Calculated properties

[rev-vdW-DF2//r2SCAN+rVV10] SiO2 (amorphous, F coverage 4.1 nm⁻²), etch step (*O)SiF3 + FNO(g) → *ONO + SiF4(g) (FNO breaking the last Si-O back bond; once the site has reacted with 2 HF), reacting Si initially has nearest neighbors F at 1.56, 1.57 and 1.57 Å and O at 1.60 Å and loses its bond to the one at 1.60 Å, 1.45 nm² cell (remark: not checked against measurements; one patch of a glass that a learned potential made; one site of one small amorphous model; the surface is metastable, as it has a lower form): energy change on adsorption of the intact reactant (negative if bound) = -0.39 eV, energy of the separated products relative to the separated reactants = 0.15 eV, overall reaction energy at the best site identified (reactants and products both separated) = -0.06 eV, reaction energy from separated reactants to adsorbed products = 0.10 eV